DFT results

## reaction cyclo[C(CH3)CH2CH2CHCH]* → MeCpH* + H* on Al-terminated D023-ZrAl3(110), MeCpH: 1-methylcyclopentadiene
RPBE//rev-vdW-DF2 results
intrinsic activation energy of the surface step, from the adsorbed reactant: 1.34 eV

## adsorbed (CH3)2NNH2 splitting into adsorbed N(CH3)2 and NH2 on Ir(111) predosed with 1.9 (EtCp) per nm², surface cell area 1.61 nm²
rev-vdW-DF2 results
remark: this method missed its lab check on clean surfaces' barriers
intrinsic activation energy of the surface step, from the adsorbed reactant: 0.17 eV